Within HSE06, CsRbCdHgSb2 (space group P3m1) is found to have a calculated energy gap between occupied and unoccupied states of 0.160 eV. Within PBEsol, a neutral H interstitial in Al3PAs2 (space group I-4m2) (30-atom cell) is found to have a power reflection coefficient at 589 nm of 29.42 %, a refractive index at 589 nm of 3.367, an optical constant k at λ = 589 nm of 0.105, a refractive index at 193 nm of 1.141 and an optical constant k at λ = 193 nm of 2.663. A (11-20) film of PdAgSn2 (about 10 Å thick) was studied in optB88-vdW, where its calculated band-gap energy equals 0.00 eV. Neutral V$_\text{Rb}$ in cubic BiK$_{2}$Rb (space group Fm$\bar{3}$m) (32-atom supercell) was studied in r2SCAN, where its average outward relaxation of the first-neighbor shell around the defect equals -0.304 Å and its greatest distance moved by any host atom equals 0.304 Å. Within BLYP, rhombohedral ScYLa$_{2}$ (space group R3m) (remark: doubtful: it includes the strain energy of another functional's geometry) is found to have a formation energy from the elements of 0.08 eV atom⁻¹. the monoclinic Ga$_{2}$Zn$_{3}$Ag$_{3}$(010) surface (space group C2/m) (d$_{slab}$ = 8.5 Å) was studied in HSE06 (remark: doubtful: it includes the strain energy of another functional's geometry), where its surface formation energy equals 0.80 J m-2. Within PBEsol, Lu substituting for In in delafossite CuInO2 (space group R-3m) (1 in 7) is found to have a substitution energy of -4.64 eV. Within HSE06, the (11-20) surface of NaGdSe2 (space group R-3m) (6.2 Å film) is found to have an ionization energy of 4.77 eV.